BrCdI3Sn (Cm, no. 8), isolated sheet, 2 layers thick by rev-vdW-DF2 (remark: doubtful) → electron affinity 4.36 eV
marcasite-type OsP2 (010) surface, film thickness 5.9 Å by LAK → electron affinity 4.81 eV
anatase O2Ti (110) surface, film thickness 6.7 Å by GGA-PBE → electron affinity 4.33 eV; vs experiment: O2Ti (anatase, I41/amd): electron affinity = 3.9 eV
ordered Cd0.5Zn0.5Se (11-20) surface (P3m1, no. 156), film thickness 10.3 Å by GGA-PBE → electron affinity 4.10 eV
GaTe (R3m, no. 160), isolated sheet, 2 layers thick by PBE+D3(BJ) (remark: doubtful) → electron affinity 4.00 eV
3C-CSi (110) surface (F-43m, no. 216), 12.3 Å thick hydrogen-passivated film by GGA-PBE → electron affinity 3.26 eV
In3PSb2 (11-20) surface (P3m1, no. 156), film thickness 8.9 Å by GGA-PBEsol → electron affinity 3.92 eV
Al3B2P5 (100) surface (Imm2, no. 44), film thickness 7.2 Å by GGA-PBEsol → electron affinity 4.60 eV